Computed values

## holmium copper germanide HoCuGe (space group P63/mmc, hexagonal)
DFT (r2SCAN) results
resistivity times mean free path along worst axis: 81.6 ×10⁻¹⁶ Ω m²

## RhV3O9 (space group C2/c)
hybrid DFT (HSE06) results
computed least direct gap: 2.24 eV
computed band gap with spin-orbit coupling: 2.19 eV

## thallium indium vanadium chloride Tl2InVCl6 (space group P-1, triclinic)
r²SCAN+U+rVV10 results
distance to the next valence band of its spin: 0.00 eV

## KSmSiSe4 (space group P21, monoclinic)
r²SCAN+rVV10 results
electron density of states mass: 2.2 m_e
effective density of conduction states at 300 K: 7.9e+19 per cm³
distance to the next conduction band: 0.39 eV
hole mass: 0.90 m_e
hole density of states mass: 2.3 m_e
effective density of valence states at 300 K: 8.7e+19 per cm³

## sodium strontium vanadium oxide NaSrVO4 (space group P21/c, monoclinic)
hybrid DFT (HSE06) results
computed band gap: 5.44 eV

## Co-Rh-Zn compound CoRh6Zn (space group C2/m, monoclinic)
DFT (r2SCAN) results
largest spin moment within a sphere: 2.19 μB

## Mg-Zr-Cu compound Mg2ZrCu9 (space group R-3m, rhombohedral)
DFT (r2SCAN) results
width of hyperbolic range: 0.00 eV
mean interband ε2 from 800 to 2500 nm: 58

## La-Pd-Cu-Zn compound LaPd4CuZn2 (space group R-3m, rhombohedral)
DFT (r2SCAN) results
electrons per atom (filled shells, La 5d): 2.1
band centre from the Fermi level (filled shells, La 5d): -2.36 eV
electrons per atom (filled shells, La 4f): 0.2
band centre from the Fermi level (filled shells, La 4f): -2.16 eV
electrons per atom (filled shells, Pd 4d): 9.5
band centre from the Fermi level (filled shells, Pd 4d): -3.19 eV

## K2LiBP2O8 (space group P21/c, monoclinic)
DFT (r2SCAN) results
field gradient Vzz (Li): 0.032 ×10²¹ V/m²
field gradient's asymmetry (Li): 0.32
quadrupole coupling size (Li): 0.031 MHz
highest NQR line (Li): 0.016 MHz
field gradient Vzz (B): 0.156 ×10²¹ V/m²
field gradient's asymmetry (B): 0.83

## lithium erbium tungsten oxide LiErW2O8 (space group P2/c, monoclinic)
DFT (r2SCAN) results
field gradient Vzz (Li): 0.10 ×10²¹ V/m²
field gradient's asymmetry (Li): 0.75
quadrupole coupling size (Li): 0.097 MHz
highest NQR line (Li): 0.053 MHz
field gradient Vzz (W): 23.7 ×10²¹ V/m²
field gradient's asymmetry (W): 0.96

## calcium magnesium nickel germanide Ca2MgNi3Ge4 (space group P-4m2, tetragonal)
DFT (r2SCAN) results
bulk modulus: 91 GPa

## Ba-Mg-Au-Zn compound Ba3Mg2Au4Zn2 (space group P-3m1, trigonal)
DFT (r2SCAN) results
energy of formation: -0.57 eV/atom